{"formula": "Ca₂Ti₂O₅Br₂", "sg": "I4/mmm", "xc": "r2SCAN+rVV10 shifted to the HSE06 gap", "n∞": 2.02, "electronic part of the relative permittivity (εel)": 4.10, "index of refraction n for 589 nm light": 2.09, "Δn (long-wavelength limit)": 0.041, "Δn(589 nm)": 0.052, "Abbe value": 22}
{"formula": "Li2Rh2GeO6", "sg": "C2/m", "xc": "r2SCAN shifted to the HSE06 gap", "n∞": 2.17, "electronic part of the relative permittivity (εel)": 4.71, "index of refraction n for 589 nm light": 2.24, "Δn (long-wavelength limit)": 0.301, "Δn(589 nm)": 0.339, "Abbe value": 24}